crystal & symmetry & system & theory & remark & result \\
\hline
ordered Mg0.75Zn0.25O & No. 65 & O monovacancy, 4h position, fractional coordinates 0.25, 0, 0.5 & r2SCAN with HSE06 band edges & further charges may be stable & emission width at 300 K (hole capture at charge +1) 0.64 eV \\
YSc2In3Se6 & C2/m & In on Y's site, in the growth that favours it most & r2SCAN+rVV10 with HSE06 band edges & further charges may be stable & formation energy with Fermi level at valence band top (charge 0) 0.51 eV; formation energy with Fermi level at valence band top (charge -1) 0.63 eV; formation energy with Fermi level at valence band top (charge -2) 0.75 eV \\
ZnCuAgSiTe4 & No. 82 & Zn-on-Cu antisite & r2SCAN+rVV10 with HSE06 band edges & further charges may be stable & transition level above valence band (+1/0) 0.97 eV; transition level below conduction band (+1/0) 0.01 eV \\
InAsSe3 & Cmc21 & (150) surface, ending in Se over AsSe, from the bulk band edges & r2SCAN+rVV10 & - & electron affinity 4.56 eV \\
CdBeTe2 (cadmium beryllium telluride) & No. 122 & Te monovacancy, at the chemical potential limit most favorable to the defect & r2SCAN+rVV10 with HSE06 band edges & further charges may be stable & formation energy with Fermi level at valence band top (charge -4) 11.85 eV \\
BxGa1−xN (x = 0.875) & No. 194 & random-alloy phase & r2SCAN+rVV10 & The cell didn't keep the structure that is given, since its atoms moved up to 1.2 Å from their sites, so its values are those of a distorted form & formation energy -1.18 eV per atom \\
Mg-Ni-Ga compound Mg2Ni3Ga & No. 166 & (01-12) face, outermost layer Mg, subsurface 2 Ni & r2SCAN & - & work function 3.63 eV \\
NbCa7Si4O17F & No. 7 & electron self-trapping & r2SCAN & - & trapping energy 1.17 eV; level below conduction band 2.33 eV; distortion energy 1.16 eV \\
double perovskite Ca3TeO6 & - & substitutional Li impurity at the Ca site, Wyck. 2a, frac. coords. 0 0 0, most defect-favoring growth limit & r2SCAN with HSE06 band edges & further charges may be stable & formation energy with Fermi level in mid gap -0.01 eV \\
La3SbS6 & No. 36 & S monovacancy, 8b site (0.16, 0.24, 0.78), under growth conditions most favorable to the defect & r2SCAN+rVV10 with HSE06 band edges & further charges may be stable & formation energy with Fermi level in mid gap 1.73 eV \\
Ba2CuF6 (barium copper fluoride) & No. 64 & (110) face, outermost layer F, subsurface Ba, from the bulk band edges & r2SCAN & - & electron affinity 3.77 eV \\
CuSCN & No. 186 & substitutional O impurity at the N site, at the chemical potentials of the host's decomposition phases & r2SCAN with HSE06 band edges & - & formation energy with Fermi level at valence band top (charge +1) 0.78 eV; formation energy with Fermi level at valence band top (charge 0) 1.36 eV; formation energy with Fermi level at valence band top (charge -1) 2.91 eV \\
AgMoO6P & No. 14 & substitutional C impurity at the O site, Wyck. 4e, frac. coords [0.04, 0.16, 0.76] & HSE06 & - & transition level above valence band (+4/+3) 0.71 eV; transition level below conduction band (+4/+3) 2.64 eV \\
ε-MoO3 & - & substitutional Ni impurity at the Mo site, at the chemical potentials of the host's decomposition phases & r2SCAN+rVV10 with HSE06 band edges & - & formation energy with Fermi level in mid gap 3.72 eV \\
K4Er3ScO8 (potassium erbium scandium oxide) & No. 166 & Er monovacancy, at the chemical potential limit most favorable to the defect & r2SCAN with HSE06 band edges & - & formation energy with Fermi level at valence band top (charge +1) 4.02 eV; formation energy with Fermi level at valence band top (charge -2) 7.19 eV; formation energy with Fermi level at valence band top (charge -3) 9.28 eV \\
ZnIn2SnO6 & R3 & O migration by the vacancy mechanism, charge: -2, path: the easiest & HSE06 on a learned potential's paths & - & migration barrier 1.17 eV \\